WC gives triclinic CaGe₂O₅ (remark: doubtful: it includes the strain energy of another functional's geometry) a ΔHf of -2.15 eV atom⁻¹.

r²SCAN+SOC gives the (100) surface of KMoPO5Cl (space group P4/nmm) (6.4 Å film) (remark: doubtful: it includes the strain energy of another functional's geometry) a surface formation energy of 0.21 J m⁻².

LDA predicts that the (100) surface plane of tetragonal Pt₈Al (space group I4/mmm, no. 139) (16.5 Å film) has a density of states within about 0.2 eV of the Fermi energy of 1.078 states/eV per atom.

r2SCAN predicts that the (10-10) surface plane of hexagonal PtAg₅ (space group P-62m, no. 189) (4.3 Å film) has a calculated electronic band gap of 0.00 eV.

RPA@r²SCAN gives Na6TeSeH2 (space group Fm-3m) (remark: doubtful: it includes the strain energy of another functional's geometry) a Na₃TeH–Na₃SeH mixing energy (Pm-3m endmembers as reference) of 12.91 meV per atom.

HISS predicts that Cd substituting for Au in Zr2AuAl2 (space group C2/m) (1 in 6) has a density of states within about 0.4 eV of the Fermi energy of 0.388 states/eV per atom.

optB86b-vdW predicts that neutral Te on the Ag site in tetragonal Ag₂HgSnTe₄ (space group I-42m, no. 121) (32-atom cell, from the pure elements) (remark: doubtful: it includes the strain energy of another functional's geometry) has a ΔEf of 0.93 eV.

HLE16 gives monoclinic HgCd₃Te₄ (space group Cm, no. 8) a CBM effective mass of 0.10 m_0.

PET-OMAD-S (machine-learned potential) predicts that monoclinic BaPt₂GeBi (space group P2₁/m, no. 11) has a ΔHf of -0.68 eV atom⁻¹.

r2SCAN predicts that Se substituting for I (site 4 of 4) in CsFeI4 (space group P21/c) (1 in 16) (remark: not the ground state) has an average distance from the dopant site to its nearest neighbor of 2.306 Å and a change in average atomic volume of 1.500 %.

PBEsol+SOC gives the (110) surface of NiAu3 (space group P4/mmm) (4.1 Å film) a work function φ of 5.42 eV.

r²SCAN+SOC gives C15 Laves phase TaV₂ a density of states within about 0.4 eV of the Fermi energy of 1.258 states/eV per atom.

rMS-RPBEl predicts that the (100) surface plane of tetragonal MgPdGa (space group I4mm, no. 107) (4.9 Å film) (remark: doubtful: it includes the strain energy of another functional's geometry) has a surface formation energy of 1.36 J m⁻².

LDA gives the (100) surface plane of tetragonal GaAl₄As₅ (space group I-4m2, no. 119) (6.0 Å film) (remark: doubtful: it includes the strain energy of another functional's geometry) a surface formation energy of 0.95 J m⁻².

HSE06 gives Sn substituting for Sb (6-fold site) in InSb-IV (space group Cmcm) (1 in 12) (remark: doubtful) a substitution energy of 0.38 eV.

r2SCAN predicts that Pt substituting for Pd in PdCu3N (space group Pm-3m) (1 in 8) has a substitution energy of 0.34 eV.